Computed values

crystal & symmetry & case & theory & remark & substitutional energy [eV] \\
\hline
Al₂Ga₅As₆Sb & R3m, #160 & Mg atom occupying an Al lattice site (MgAl) (next to 4 As), 1 in 6 & PBEsol & doubtful: it relaxed to a cell whose proportions differ from the given one's by over 8% & 0.52 \\
ordered Cs₁.₅K₀.₅S & P4̄m2, #115 & Rb atom occupying a Cs lattice site (RbCs) (site 2 of 3), 1 in 12 & SevenNet-l3i5 (machine-learned potential) & - & 0.00 \\
Pd₂Nb & Immm, #71 & Bi atom occupying a Nb lattice site (BiNb), 1 in 9 & OFR2 & doubtful: it includes the strain energy of another functional's geometry & 1.62 \\
AlPd₆Hf & P4/mmm, #123 & Ni atom occupying a Pd lattice site (NiPd) (next to 4 Hf and 8 Pd), 1 in 24 & HSE06 & - & 0.87 \\
Tl3SCl & C2/m & In substituting for Tl (next to 3 S), 1 in 18 & LDA & doubtful: it includes the strain energy of another functional's geometry & -0.08 \\
Ge₅Te₆ & C2/m, #12 & Sb atom occupying a Ge lattice site (SbGe) (site 2 of 3), 1 in 15 & OFR2 & doubtful: it includes the strain energy of another functional's geometry & -0.13 \\
MoW₆Nb & P4/mmm, #123 & Ta atom occupying a Nb lattice site (TaNb), 1 in 4 & optB88-vdW & doubtful: it includes the strain energy of another functional's geometry & -0.11 \\
ordered In₀.₂₅Ga₀.₇₅Se & Pmm2, #25 & P atom occupying a Se lattice site (PSe) (site 2 of 4), 1 in 16 & r²SCAN+rVV10 & doubtful: it includes the strain energy of another functional's geometry & 1.73 \\